Computed values

tungsten (space group No. 229), uniaxial tension along [100] superimposed on a constant hydrostatic pressure of 8 GPa, other stress components relaxed, stress and strain relative to the hydrostatic state
functional: r²SCAN
interatomic distance for the most elongated W–W neighbor pair under 12.5% tensile strain: 3.535 Å
interatomic distance for the most elongated W–W neighbor pair under 15% tensile strain: 3.614 Å
interatomic distance for the most elongated W–W neighbor pair under 17.5% tensile strain: 3.692 Å

gaseous Ni(EtCp), name: (ethylcyclopentadienyl)nickel
functional: binary-encounter-Bethe (BEB) theory on Hartree-Fock orbitals with an ωB97M-V threshold
remark: not checked against measurements; Hartree-Fock's electronic state may differ from DFT's
k_iz (Maxwellian, T_e = 2 eV): 1.4e-15 m³/s
k_iz (Maxwellian, T_e = 3 eV): 6.8e-15 m³/s
k_iz (Maxwellian, T_e = 5 eV): 3.1e-14 m³/s
k_iz (Maxwellian, T_e = 10 eV): 1.4e-13 m³/s